First-principles data

Crystal & Space group & Functional & Elastic shear modulus [GPa] & Young's modulus of elasticity [GPa] \\
\hline
Bi6SeO12 & R-3 & r2SCAN & 18 & 49 \\
NaTlTe2 & #122 & r2SCAN+rVV10 & 4 & 11 \\
BaFeN2 & C2/c & r2SCAN & 26 & 69 \\
Sc2TiC3 & #164 & r2SCAN & 108 & 272 \\
trinickel boride (Ni3B) & #167 & r2SCAN & 56 & 154 \\
Cu2SnSe2Br2 & #166 & r2SCAN & 10 & 26 \\
CrPd & #63 & r2SCAN & 52 & 138 \\
Ti6Ta5NbN14 & #1 & r2SCAN & 181 & 447 \\